Experimentally, unstrained MnSe2 (cubic, Pa-3) has an ordered moment of 5 μB (for Mn, 4.2 K). According to GGA-PBEsol, manganese diselenide (Pa$\bar{3}$) (biaxially strained by +3% in the (001) plane) (remark: not the ground state) has a near-Fermi-level density of states (DOS, window half-width ≈ 0.4 eV) of 0.792 states/eV per atom, a spin polarization near the Fermi level of -75.94 %, a highest spin moment of any atom of 1.174 μB and a mean in-plane stress σ$_∥$ (positive = tensile) of 8.315 GPa.